First-principles data

When an aluminum atom occupying a cadmium lattice site in NaCuCdS2 (#156) (sublattice concentration 1/9) is calculated with optPBE-vdW, the computed energy gap between occupied and unoccupied states is 0.000 eV.

We ran N12 on a neutral magnesium-site vacancy (11-fold site) in BaMg6Ag4 (#187) (vs. pure elements, 33 atoms/cell) (remark: doubtful: it includes the strain energy of another functional's geometry) and found that its energy of formation is 1.33 eV.

When InGa2N2As (100) (#44) (3.4 Å thick) is calculated with HSE06, the E_vac − E_CBM is 3.56 eV.

We ran r2SCAN on a neutral ruthenium-on-aluminum antisite (11-fold site) in TiRuAl5 (#123) (supercell of 28 atoms) and found that its density of states within about 0.4 eV of the Fermi energy is 0.445 states/eV per atom.

We ran r2SCAN on ordered RbCl0.8I0.2 (110) (#12) (13.4 Å thick) and found that its E_vac − E_CBM is 1.10 eV.

When a two-dimensional structure of Te2Se (#186) (layer count 2) is calculated with LDA (remark: doubtful), the E_vac − E_VBM is 5.91 eV.

When NbPd (100) (#12) (13.6 Å thick) is calculated with r2SCAN, the computed bandgap energy is 0.00 eV.

When a titanium atom occupying a zirconium lattice site in Hf2Zr2Al3 (#191) (sublattice concentration 1/12) is calculated with HSE06 (remark: doubtful: it includes the strain energy of another functional's geometry), the ΔE_sub is 0.62 eV.